{"compound": "BaInAuGe2", "space_group": "I4mm", "system": "Bi substitutional on Ge (Bi(Ge)), 1 out of 10", "method": "SevenNet-l3i5 (machine-learned potential)", "energy of substitution [eV]": 0.01}
{"compound": "La2Y4Sn3O2", "space_group": "I4/mmm", "system": "neutral Y on the Sn site (Y(Sn)) (9-fold site), cell size N_atoms = 33", "method": "r²SCAN+D3(BJ)-ATM", "DOS near E_F (about ±0.4 eV) [states/eV per atom]": 0.518}
{"compound": "Cr4NiGaS8", "space_group": "I-4m2", "system": "Bi substituting for S (next to 3 Cr and 1 Ni), 1 in 16", "method": "PET-OMat-S (machine-learned potential)", "energy of substitution [eV]": 2.78}
{"compound": "Y3Zn4Al7", "space_group": "C2/m", "system": "Mg substituting for Zn (9-fold site), 1 in 12", "method": "LDA", "remark": "doubtful: it includes the strain energy of another functional's geometry", "energy of substitution [eV]": 0.98}